Computed values

compound & symmetry & theory & total magnetic moment per atom [μB/atom] \\
\hline
MnFe2Co3 & P4/mmm & vdW-DF-C09 & 2.2 \\